Compound, System, Method, Remark, "Change in the cell's outward dipole (after the step, with any gaseous product gone, from the surface before the step) [e Å]"
"Si0.5Ge0.5(100)-(2×1), with one H on each dimer atom", "etch step (*Ge)(*Si)(*SiH)GeH + HCl(g) → (*Ge)(*SiH)GeHCl + *SiH (HCl breaking the Ge-Si back bond), at the Ge that starts bonded to H at 1.54, Si at 2.40, Si at 2.46 and Ge at 2.44 Å, whose 2.40 Å bond breaks, 1.22 nm² cell", r2SCAN+rVV10, one random arrangement of the alloy, -0.22